First-principles data

When In3AlN3As (Cm) is calculated with DFT (r2SCAN), the volume is 17 Å³/atom.

When RbScC2S6 (R-3) is calculated with DFT (r2SCAN) (remark: doubtful), the electron effective mass is 0.77 m_e.

When YNbN2 (P6_3/mmc) (+4.5% biaxial strain in (0001), no Poisson relaxation) is calculated with optB86b-vdW, the energy relative to the unstrained cell is 79.25 meV/atom and the mean in-plane stress, positive in tension is 21.43 GPa.

We ran PET-OMat-S (machine-learned potential) on ScFeB2O6 (R-3) (remark: not the ground state) and found that its shear modulus (Hill average) is 87.30 GPa, its Young's modulus (Hill average) is 223.0 GPa, its elastic constant C11 is 348.2 GPa, its elastic constant C12 is 123.7 GPa, its elastic constant C13 is 96.40 GPa and its elastic constant C33 is 219.0 GPa.